DFT results

r2SCAN+rVV10 gives the reaction I(g) → I(surface) on initially bare NiSi(010), in the setting Pnma, whose b is the shortest axis, after adsorbing 7.1 I per nm² (1.13 nm² cell) (remark: not checked against measurements; a rebuilt layer, which a real surface needn't reach; the starting surface has a lower form) a mean reaction energy (from zero up to this coverage) of -2.62 eV.

RPBE//r2SCAN+rVV10 gives the reaction HCl(g) → HCl(surface, split or whole) on hydroxylated rutile SnO2(110), with 4.7 terminal OH and 4.7 bridging OH per nm², after adsorbing 6.2 HCl per nm² (periodic surface cell, 1.29 nm² in area) (remark: not checked against measurements; sensitive to the slab's thickness) a mean reaction energy (from zero up to this coverage) of -0.45 eV and a mean reaction energy (from 4.7 per nm² up to this coverage) of -0.03 eV.

rev-vdW-DF2//r2SCAN+rVV10 gives the reaction O(surface) + F2(g) → 2 F(surface) + 1/2 O2(g) on initially bare wurtzite ZnO(10$\bar{1}$0) with 8.9 O per 100 Å² each replaced by 2 F (periodic surface cell, 1.34 nm² in area) (remark: not checked against measurements) a mean reaction energy (from zero up to this coverage) of -4.27 eV.

r2SCAN+rVV10 gives the reaction Br(g) → Br(surface) on Br adsorbed on clean Ge(100)-p(2×2) with tilted dimers, 1.6 atoms/nm² (periodic surface cell, 1.28 nm² in area) (remark: this method missed its lab check on metals) a mean reaction energy (from zero up to this coverage) of -3.19 eV.

RPBE//r2SCAN+rVV10 predicts that the reaction NH2(surface) + 1/2 F2(g) → F(surface) + 1/2 N2(g) + H2(g) on slab of GaN(0001) passivated with NH$_2$ on ¾ of its uppermost Ga atoms and NH$_3$ on the remaining ¼, after one-for-one replacement of NH$_2$ by F to a coverage of 8.6 F/nm² (periodic surface cell, 1.05 nm² in area) (remark: not checked against measurements; the polar slab has an unscreened field) has a mean reaction energy (from zero up to this coverage) of -2.95 eV.

rev-vdW-DF2//r2SCAN+rVV10 predicts that the reaction H(surface) + HBr(g) → Br(surface) + H2(g) on Si(100)-(2×1), with one H on each dimer atom, after replacing 5.1 H per nm² by Br (1.18 nm² cell) (remark: r2SCAN+rVV10 missed its lab check on metals) has a mean reaction energy (from zero up to this coverage) of -0.88 eV and a mean reaction energy (from 3.4 per nm² up to this coverage) of -0.81 eV.

HSE06//r2SCAN+rVV10 predicts that the reaction HF(g) → HF(surface, split or whole) on rearranged configuration of F-bearing a-SiO$_2$ after HF adsorption at 1.4 molecules/nm² (periodic surface cell, 1.45 nm² in area) (remark: not checked against measurements; a rebuilt layer, which a real surface needn't reach; one patch of a glass that a learned potential made) has a mean reaction energy (from zero up to this coverage) of -0.78 eV and a mean reaction energy (from 0.7 per nm² up to this coverage) of -0.61 eV.

HSE06//r2SCAN+rVV10 predicts that the reaction HF(g) → HF(surface, split or whole) on OH-terminated a-Al$_2$O$_3$ with 7.2 HF/nm² adsorbed (rearranged structure) (periodic surface cell, 1.11 nm² in area) (remark: not checked against measurements; a rebuilt layer, which a real surface needn't reach; one patch of a glass that a learned potential made) has a mean reaction energy (from zero up to this coverage) of -1.16 eV and a mean reaction energy (from 5.4 per nm² up to this coverage) of -1.05 eV.

RPA@PBEsol//r2SCAN+rVV10 gives the reaction O(surface) + 2 HCl(g) → 2 Cl(surface) + H2O(g) on initially bare bixbyite In$_2$O$_3$(111) surface after replacement of 5.1 O/nm² with Cl (2 Cl per O replaced) (periodic surface cell, 1.78 nm² in area) (remark: not checked against measurements; a rebuilt layer, which a real surface needn't reach) a mean reaction energy (from zero up to this coverage) of -1.67 eV.

RPBE//r2SCAN+rVV10 gives the reaction OH(surface) + 1/2 Br2(g) → Br(surface) + 1/2 O2(g) + 1/2 H2(g) on amorphous HfO2 with 6.7 OH per nm², after replacing 5.0 OH per nm² by Br (1.20 nm² cell) (remark: not checked against measurements; a rebuilt layer, which a real surface needn't reach; one patch of a glass that a learned potential made) a mean reaction energy (from zero up to this coverage) of 1.69 eV.

r2SCAN+rVV10 gives the reaction H2O(g) → O(surface) + H2(g) on Al(111) + 4.8 O/nm² (adsorbed on the bare surface) (periodic surface cell, 0.83 nm² in area) (remark: this method missed its lab check) a mean reaction energy (from zero up to this coverage) of -2.34 eV.

r2SCAN+rVV10 gives the reaction 1/2 O2(g) → O(surface) on W(110) + 10.6 O/nm² (adsorbed on the bare surface) (periodic surface cell, 0.85 nm² in area) (remark: this method missed its lab check) a mean reaction energy (from zero up to this coverage) of -4.39 eV and a mean reaction energy (from 7.1 per nm² up to this coverage) of -4.12 eV.

RPBE//r2SCAN+rVV10 gives the reaction F(g) → F(surface) on F-covered NiAl(110) at a coverage of 4.3 F atoms/nm², starting from the clean surface (periodic surface cell, 0.92 nm² in area) (remark: r2SCAN+rVV10 missed its lab check; a rebuilt layer, which a real surface needn't reach) a mean reaction energy (from zero up to this coverage) of -4.57 eV.

r2SCAN+rVV10 predicts that the reaction OH(surface) + HF(g) → F(surface) + H2O(g) on hydroxylated anatase TiO$_2$ (001) slab, 4.7 terminal OH per nm², 4.7 OH per nm² replaced by F (periodic surface cell, 1.28 nm² in area) (remark: not checked against measurements) has a mean reaction energy (from zero up to this coverage) of -0.34 eV and a mean reaction energy (from 3.1 per nm² up to this coverage) of -0.24 eV.

r2SCAN+rVV10 gives the reaction N(surface) + 3/2 Cl2(g) → 3 Cl(surface) + 1/2 N2(g) on initially bare TiN(111), ending in Ti, after replacing 1.1 N per nm² by 3 Cl each (0.93 nm² cell) (remark: not checked against measurements; its electronic state is in doubt) a mean reaction energy (from zero up to this coverage) of -8.22 eV.

RPBE//r2SCAN+rVV10 predicts that the reaction HF(g) → HF(surface, split or whole) on previously adsorbate-free (110) face of InP loaded with 4.1 HF per square nanometer (periodic surface cell, 1.47 nm² in area) (remark: r2SCAN+rVV10 missed its lab check on metals; a rebuilt layer, which a real surface needn't reach) has a mean reaction energy (from zero up to this coverage) of -0.70 eV and a mean reaction energy (from 2.0 per nm² up to this coverage) of -0.72 eV.